Simulation summary

Calculations on the 119Sn Mössbauer spectrum of LaNbNi2Sn2 (Pmn21) with r2SCAN yield a mean IS (vs. CaSnO3 or SnO2) of 1.68 mm/s.

With r2SCAN, we obtain for the Mössbauer signal from 119Sn nuclei in intermetallic Ba2Al2Sn5 (P4/mmm, No. 123) a mean IS (vs. CaSnO3 or SnO2) of 2.51 mm/s.

Calculations on the 119Sn Mössbauer spectrum of CaFe4Sn6 (Fmm2) with r2SCAN yield a mean IS (vs. CaSnO3 or SnO2) of 2.11 mm/s.

With r2SCAN, we obtain for the 119Sn Mössbauer spectrum of ZrTiPd2Sn2 (Pm) a mean IS (vs. CaSnO3 or SnO2) of 1.56 mm/s.

Calculations on the Mössbauer signal from 119Sn nuclei in Sn5TeSe5 (C2/m, No. 12) with r2SCAN+rVV10 yield a mean IS (vs. CaSnO3 or SnO2) of 3.19 mm/s.

With r2SCAN, we obtain for the 119Sn Mössbauer spectrum of Ba3Sn8Bi (P3m1) a mean IS (vs. CaSnO3 or SnO2) of 2.51 mm/s.

Calculations on the Mössbauer signal from 119Sn nuclei in intermetallic Mg5Pd2Sn4 (Pbam, No. 55) with r2SCAN yield a mean IS (vs. CaSnO3 or SnO2) of 2.27 mm/s.

With r2SCAN, we obtain for the Mössbauer signal from 119Sn nuclei in intermetallic Sr4AgSn8 (Pmm2, No. 25) a mean IS (vs. CaSnO3 or SnO2) of 2.22 mm/s.